Within hybrid DFT (HSE06), an O vacancy with added 2 H near the interface of amorphous HfO2 on amorphous Al2O3 (0.1 Å into the amorphous Al2O3 from interface 1) (remark: one site in one model; includes a wider rearrangement of the stack; not checked against measurements) is found to have an E_bind (>0 if bound) with respect to 2 separate H_i at 4.6 Å inside a-Al2O3, E_F at the a-HfO2 conduction-band minimum of -0.30 eV.
Within DFT (r2SCAN), the In interstitial (In_i) in TaSi2 (space group P6222) (remark: not checked against measurements; it pushes an atom of Si off its site) is found to have a heat of solution of In from bulk indium of 5.75 eV.
Within hybrid DFT (HSE06), substitutional Cr on the Zr site (Cr_Zr) in orthorhombic PbZrO3 is found to have a d_NN(Cr–O) at q = +2 of 1.62 Å, a Cr dopant offset from the lattice site at q = +2 of 0.32 Å, a d_NN(Cr–O) at q = +1 of 1.60 Å, a Cr dopant offset from the lattice site at q = +1 of 0.21 Å, a d_NN(Cr–O) at q = 0 of 1.76 Å and a Cr dopant offset from the lattice site at q = 0 of 0.16 Å.
one Ta atom on free-standing pristine monolayer 1H-MoS2, at 2% biaxial tension was studied in HSE06+rVV10 on r2SCAN+rVV10 geometries (remark: not checked against measurements; a trap on the path costs more to leave; this method shows no barrier at that structure), where its penetration barrier through the sheet from the landing site equals -0.13 eV.